DFT results

Crystal & Space group & System & Functional & Remark & Result \\
\hline
H6AsNO4 & I-42d, no. 122 & point defect Si_As, 1 in 4 & r2SCAN+D3(BJ) & - & total magnetic moment per cell 1 μ_B \\
4H-silicon carbide & - & point defect Zn_Si (site 2 of 2), 1 in 16 & GGA-PBEsol & doubtful & total magnetic moment per cell 0.183 μ_B; largest atomic spin magnetic moment 0.021 μ_B \\
molybdenum dichloride dioxide & - & point defect N_O (site 2 of 2) in a sheet, 25% N & r²SCAN & - & total magnetic moment per cell 1 μ_B; largest atomic spin magnetic moment 0.433 μ_B \\
K3HWOS4 & Pmn2_1, no. 31 & point defect I_S (site 2 of 3), 1 in 16 & GGA-PBEsol & - & total magnetic moment per cell 1 μ_B \\
m-zirconia & - & point defect Ru_Zr, 6.25% Ru & r²SCAN & - & total magnetic moment per cell 2 μ_B; largest atomic spin magnetic moment 1.259 μ_B \\
Sb4STe5 & - & neutral point defect V_Sb (site 3 of 4) in a sheet, 20-atom cell & GGA-PBEsol & doubtful: the moment doesn't fit the electron count, so bands are partly filled on this k-mesh & total magnetic moment per cell 1.204 μ_B; largest atomic spin magnetic moment 0.229 μ_B \\
CdGe2O5 & P-1, no. 2 & point defect Cu_Cd, 1 in 4 & DFT-LDA & - & total magnetic moment per cell 1 μ_B; largest atomic spin magnetic moment 0.572 μ_B \\
ε-indium monoselenide & - & point defect Mo_Se (site 1 of 2), 1 in 16 & rVV10 & - & total magnetic moment per cell 3.999 μ_B; largest atomic spin magnetic moment 2.861 μ_B \\
Ba5CrN5 & C2/m, no. 12 & point defect Na_Ba (site 2 of 4), 1 in 20 & r2SCAN+rVV10 & - & total magnetic moment per cell 1 μ_B; largest atomic spin magnetic moment 0.042 μ_B \\
GaAlPSb & P2/m, no. 10 & neutral point defect Ga_P, 32-atom cell & B1WC & doubtful: a missing or small moment may come from starting with too little spin, or none & total magnetic moment per cell 0.000 μ_B; largest atomic spin magnetic moment 0.000 μ_B \\
kesterite copper zinc germanium sulfide & I-4, no. 82 & point defect Ni_Ge, 1 in 5 & PBEsol+U & - & total magnetic moment per cell 2 μ_B; largest atomic spin magnetic moment 1.342 μ_B \\
rhombohedral lanthanum gallate & R-3c, no. 167 & substitutional vanadium on the La site, 1 in 6 & GGA-PBEsol & - & total magnetic moment per cell 2 μ_B; largest atomic spin magnetic moment 1.537 μ_B \\
KBi2SbO6 & R3 & neutral K vacancy, 40-atom cell & r²SCAN & - & total magnetic moment per cell 1 μ_B; largest atomic spin magnetic moment 0.136 μ_B \\
γ-Ba4Ta2O9 & P6_3/m, no. 176 & point defect Sr_Ta, 1 in 4 & r²SCAN & - & total magnetic moment per cell 3 μ_B; largest atomic spin magnetic moment 0.951 μ_B \\
Na2SrO2 & P-3m1 & neutral Na vacancy, 45-atom cell & r²SCAN & - & total magnetic moment per cell 1 μ_B; largest atomic spin magnetic moment 0.134 μ_B \\
Na2CaSnBr6 & R3, no. 146 & point defect Mg_Na (site 2 of 2), 1 in 6 & r²SCAN & - & total magnetic moment per cell 1 μ_B \\
Cs2NpBr6 & Fm-3m, no. 225 & point defect K_Cs, 1 in 8 & GGA-PBEsol & - & total magnetic moment per cell 12 μ_B; largest atomic spin magnetic moment 2.947 μ_B \\
K2LiBO3 & C2, no. 5 & point defect Hg_B, 1 in 4 & r2SCAN+D3(BJ)-ATM & - & total magnetic moment per cell 1 μ_B; largest atomic spin magnetic moment 0.623 μ_B \\
rhombohedral potassium niobate & - & point defect Se_Nb, 1 in 9 & r²SCAN & - & total magnetic moment per cell 1 μ_B; largest atomic spin magnetic moment 0.139 μ_B \\
Na5CuO2Te & P4/mmm, no. 123 & neutral point defect Cu_i, 36-atom cell & mBEEF & - & total magnetic moment per cell 1 μ_B; largest atomic spin magnetic moment 0.189 μ_B \\
TiSn2S6 & - & substitutional vanadium on the Sn site in a sheet, 25% V & r²SCAN & - & total magnetic moment per cell 1 μ_B; largest atomic spin magnetic moment 1.044 μ_B \\
CuBC4N4 & P-43m & Pb substituting for B, 1 in 4 & GGA-PBEsol & - & total magnetic moment per cell 0.982 μ_B; largest atomic spin magnetic moment 0.194 μ_B \\
SrCa3O4 & Pm-3m, no. 221 & point defect Na_Sr, 1 in 4 & r2SCAN+D3(BJ) & - & total magnetic moment per cell 1 μ_B; largest atomic spin magnetic moment 0.112 μ_B \\
HfAsO4F & C2/m & neutral F vacancy, 28-atom cell & r2SCAN+D3(BJ) & - & total magnetic moment per cell 1 μ_B; largest atomic spin magnetic moment 0.174 μ_B \\